With LDA, we obtain for a H_i (q = 0) center in BaZrO3 (I4/mcm) (30-atom cell, from the pure elements) (remark: doubtful: it includes the strain energy of another functional's geometry) an E_form of 1.48 eV.

Calculations on a V_Al (q = 0) center in L12 AlFe3 (32-atom cell, Fe-rich) with SevenNet-l3i5 (machine-learned potential) yield an E_form of 1.90 eV.

With PBEsol+D3(BJ), we obtain for a V_As (q = 0) center (next to 1 Ga and 3 In) in InGa2Al2As5 (Cm) (30-atom cell, from the pure elements) (remark: doubtful: it includes the strain energy of another functional's geometry) an E_form of 1.77 eV.

With WC, we obtain for a V_Te (q = 0) center in InAlCTe (R3m) (28-atom cell, from the pure elements) (remark: doubtful: it includes the strain energy of another functional's geometry) an E_form of -1.05 eV.

Calculations on a neutral V-on-Nb antisite in TaNbVN3 (Amm2) (30-atom cell, from the pure elements) with r²SCAN (remark: doubtful: it includes the strain energy of another functional's geometry) yield an E_form of 0.23 eV.

With r²SCAN, we obtain for a V_S (q = 0) center (site 5 of 6) in WMo3S6Se2 (Cm) (24-atom cell, from the pure elements) (remark: doubtful: it includes the strain energy of another functional's geometry) an E_form of 2.97 eV.

Calculations on a V_S (q = 0) center (site 2 of 3) in Ga4SeS3 (P3m1) (under -0.8% of biaxial strain in the (0001) plane, 32-atom cell, from the pure elements) with LDA (remark: doubtful: it includes the strain energy of another functional's geometry) yield an E_form of 3.26 eV.

Calculations on a H_i (q = 0) center in LaTaO4 (Cmc2_1) (24-atom cell, from the pure elements) with r²SCAN (remark: doubtful: it includes the strain energy of another functional's geometry) yield an E_form of 1.95 eV.